Computed values

Crystal; Space group; Case; Functional; Remark; Result; experimental value
BiLa4Te3; #65; -; DFT (PBEsol); -; average DOS within approximately ±0.2 eV of the Fermi level 0.580 states/eV per atom; -
Mo2NbTe6; #187; -; rev-vdW-DF2; -; average DOS within approximately ±0.2 eV of the Fermi level 0.414 states/eV per atom; -
MgCoCuZn; Pmmm; on the lattice of MgRhCuZn; AM05; -; "average DOS within approximately ±0.2 eV of the Fermi level 0.575 states/eV per atom; average Fermi velocity 3.301 10⁵ m/s; largest on-site spin moment 0.000 Bohr magnetons"; -
Heusler AlCu2Ti; -; biaxially strained by +2.4% in the (111) plane; DFT (PBEsol); -; "average DOS within approximately ±0.2 eV of the Fermi level 0.444 states/eV per atom; average Fermi velocity 4.786 10⁵ m/s; ΔE vs. the undeformed cell 14.20 meV/atom; average in-plane stress (σxx + σyy)/2 (tensile > 0) 7.290 GPa"; -
B2 AgSc; Pm-3m; -; DFT (PBEsol); -; "average DOS within approximately ±0.2 eV of the Fermi level 0.835 states/eV per atom; average Fermi velocity 4.428 10⁵ m/s"; -
Ga2PdPtSc2; #187; at the lattice parameters of Ti2PtPdGa2; DFT (PBEsol); -; average DOS within approximately ±0.2 eV of the Fermi level 0.572 states/eV per atom; -
hcp Y; P63/mmc; -; r2SCAN meta-GGA; -; "average DOS within approximately ±0.2 eV of the Fermi level 1.855 states/eV per atom; average Fermi velocity 2.908 10⁵ m/s; shear modulus (VRH average) 24.87 GPa; isotropic Young's modulus in the Voigt–Reuss–Hill (VRH) scheme 62.03 GPa; ν (Hill average) 0.247; isotropic aggregate VP 4.095 km s⁻¹"; shear modulus 25.4 GPa (hcp), Young's modulus 66.3 GPa (derived from other measured elastic data), Poisson's ratio 0.24 (polycrystal, 298 K), longitudinal speed of sound 4280 m/s (α)
ordered Hf0.5Ti1.5CN; #166; -; OFR2; -; average DOS within approximately ±0.2 eV of the Fermi level 0.327 states/eV per atom; -
HfSnS2Te2; P-3m1; -; HSE06+D3(BJ); -; average DOS within approximately ±0.2 eV of the Fermi level 0.135 states/eV per atom; -
CoMnNi3Pt4; #44; biaxially strained by +3% in the (001) plane; r2SCAN meta-GGA; -; "average DOS within approximately ±0.2 eV of the Fermi level 0.784 states/eV per atom; spin polarisation of the electronic states near the Fermi level -33.98 %; largest on-site spin moment 3.952 Bohr magnetons; ΔE vs. the undeformed cell 25.32 meV/atom; average in-plane stress (σxx + σyy)/2 (tensile > 0) 9.708 GPa"; -
Ag2Se4SnSr; #121; -; r2SCAN meta-GGA; -; average DOS within approximately ±0.2 eV of the Fermi level 0.018 states/eV per atom; -
BaLiPt; P4/nmm; -; WC; doubtful; average DOS within approximately ±0.2 eV of the Fermi level 0.478 states/eV per atom; -
FeGa5Y3; #189; -; HSE06 hybrid DFT; -; "average DOS within approximately ±0.2 eV of the Fermi level 0.324 states/eV per atom; spin polarisation of the electronic states near the Fermi level 6.77 %; largest on-site spin moment 3.197 Bohr magnetons"; -
L12 GaPt3; -; [110]–[001] shear strain: +4.5%; mBEEF; -; "average DOS within approximately ±0.2 eV of the Fermi level 0.543 states/eV per atom; average Fermi velocity 3.751 10⁵ m/s; ΔE vs. the undeformed cell 11.37 meV/atom; τ 5.791 GPa"; -
TiHg; P4/nmm; -; MS2; -; "average DOS within approximately ±0.2 eV of the Fermi level 0.749 states/eV per atom; average Fermi velocity 3.676 10⁵ m/s; spin polarisation of the electronic states near the Fermi level 52.77 %; largest on-site spin moment 0.428 Bohr magnetons"; -
PtS4Se2Ta2; #12; external pressure of 1.5 GPa; rev-vdW-DF2; -; average DOS within approximately ±0.2 eV of the Fermi level 0.156 states/eV per atom; -